* non-crystalline InGaZnO₄, O atom (bonded to 2 In and 2 Zn; 3.78 Å from the defect) at interstitial H (charge -1; as H on metal; nearest metals Ga at 1.6 Å, Zn at 1.8 Å, Zn at 2.9 Å, Zn at 3.2 Å and Zn at 3.3 Å): DFT-r2SCAN (remark: not checked against measurements; a learned potential made the glass; the structure isn't a minimum in HSE06; usually not the lowest form at this charge; without the cell's charged background, about 0.2 eV higher per unit of positive charge; with the core hole its sign may differ) O 1s binding energy shift in the initial-state approximation, relative to the O mean in the pristine film 0.39 eV, initial-state O 1s core-level binding energy shift relative to the same atom in the defect-free structure 0.10 eV
* amorphous phase of In-Ga-Zn-O with 1:3:2 cation stoichiometry, O atom (bonded to 1 Ga and 3 Zn; to 1 Ga and 2 Zn without the defect; 2.70 Å from the defect) at an O vacancy holding one H (charge +1; as H on metal; the missing O was bonded to 1 In, 1 Ga and 1 Zn; nearest metals Zn at 1.7 Å, Ga at 2.0 Å, In at 2.6 Å, Ga at 3.1 Å and Ga at 3.2 Å): DFT-r2SCAN (remark: not checked against measurements; a learned potential made the glass; without the cell's charged background, about 0.2 eV higher per unit of positive charge; with the core hole its sign may differ) O 1s binding energy shift in the initial-state approximation, relative to the O mean in the pristine film 0.73 eV, initial-state O 1s core-level binding energy shift relative to the same atom in the defect-free structure 0.45 eV
* amorphous phase of In-Ga-Zn-O with 2:1:2 cation stoichiometry, O atom (bonded to 3 In and 1 Zn; 2.68 Å from the defect) at an O vacancy holding two H (charge 0; as two H on metals; the missing O was bonded to 3 In and 1 Ga; nearest metals Ga at 1.9 Å, In at 2.3 Å, In at 2.6 Å, In at 2.6 Å and Ga at 3.3 Å): DFT-r2SCAN (remark: not checked against measurements; a learned potential made the glass; with the core hole its sign may differ) O 1s binding energy shift in the initial-state approximation, relative to the O mean in the pristine film 0.15 eV, initial-state O 1s core-level binding energy shift relative to the same atom in the defect-free structure -0.01 eV
* amorphous phase of In-Ga-Zn-O with 1:3:6 cation stoichiometry, O atom (neighbours Zn at 2.01 Å (which has 3 O), In at 2.07 Å (5 O), In at 2.08 Å (5 O); 3.13 Å from the defect) at an O vacancy holding one H (charge -1; as H on metal; the missing O was bonded to 1 Ga and 3 Zn; nearest metals Ga at 1.7 Å, Zn at 2.0 Å, Zn at 2.7 Å, Zn at 3.1 Å and Zn at 3.2 Å): DFT-r2SCAN (remark: not checked against measurements; a learned potential made the glass; it may ionize in a larger cell; metals trap two of the electrons, and in HSE06 such forms are almost never as stable as charge +1; without the cell's charged background, about 0.2 eV higher per unit of positive charge; with the core hole its sign may differ) O 1s binding energy shift in the initial-state approximation, relative to the O mean in the pristine film -0.62 eV, initial-state O 1s core-level binding energy shift relative to the same atom in the defect-free structure -0.41 eV
* Ga-Zn-O in the amorphous phase (Ga:Zn at. ratio 1:2), O atom (bonded to 2 Ga and 1 Zn; 3.39 Å from the defect) at an O vacancy holding one H (charge -1; as H on metal; the missing O was bonded to 2 Ga and 1 Zn; nearest metals Ga at 1.6 Å, Ga at 1.7 Å, Zn at 2.1 Å, Zn at 2.6 Å and Zn at 3.5 Å): DFT-r2SCAN (remark: not checked against measurements; a learned potential made the glass; metals trap two of the electrons, and in HSE06 such forms are almost never as stable as charge +1; without the cell's charged background, about 0.2 eV higher per unit of positive charge; with the core hole its sign may differ) O 1s binding energy shift in the initial-state approximation, relative to the O mean in the pristine film -0.03 eV, initial-state O 1s core-level binding energy shift relative to the same atom in the defect-free structure 0.19 eV
* amorphous In-Ga-Zn oxide (In:Ga:Zn = 2:1:1), O atom (bonded to 2 In and 1 Ga; to 2 In and 1 Zn without the defect; 2.33 Å from the defect) at an O vacancy (charge +2; the missing O was bonded to 1 In and 2 Ga; nearest metals In at 2.1 Å, Ga at 2.6 Å, Ga at 2.7 Å, Zn at 3.2 Å and In at 3.3 Å): DFT-r2SCAN (remark: not checked against measurements; a learned potential made the glass; without the cell's charged background, about 0.2 eV higher per unit of positive charge; with the core hole its sign may differ) O 1s binding energy shift in the initial-state approximation, relative to the O mean in the pristine film 0.91 eV, initial-state O 1s core-level binding energy shift relative to the same atom in the defect-free structure 0.94 eV
* In-Zn-O in the amorphous phase (In:Zn at. ratio 2:1), O atom (bonded to 3 In; 3.21 Å from the defect) at interstitial H (charge +1; as a hydroxyl; nearest metals Zn at 2.3 Å, In at 2.6 Å, In at 2.7 Å, In at 2.8 Å and In at 2.8 Å): DFT-r2SCAN (remark: not checked against measurements; a learned potential made the glass; without the cell's charged background, about 0.2 eV higher per unit of positive charge; with the core hole its sign may differ) O 1s binding energy shift in the initial-state approximation, relative to the O mean in the pristine film -0.46 eV, initial-state O 1s core-level binding energy shift relative to the same atom in the defect-free structure 0.14 eV
* non-crystalline Ga₂O₃, O atom (bonded to 3 Ga; 2.67 Å from the defect) at an O vacancy holding one H (charge -1; as H on metal; the missing O was bonded to 3 Ga; nearest metals Ga at 1.7 Å, Ga at 1.9 Å, Ga at 2.2 Å, Ga at 2.7 Å and Ga at 3.2 Å): DFT-r2SCAN (remark: not checked against measurements; a learned potential made the glass; metals trap two of the electrons, and in HSE06 such forms are almost never as stable as charge +1; without the cell's charged background, about 0.2 eV higher per unit of positive charge; with the core hole its sign may differ) O 1s binding energy shift in the initial-state approximation, relative to the O mean in the pristine film -0.52 eV, initial-state O 1s core-level binding energy shift relative to the same atom in the defect-free structure 0.01 eV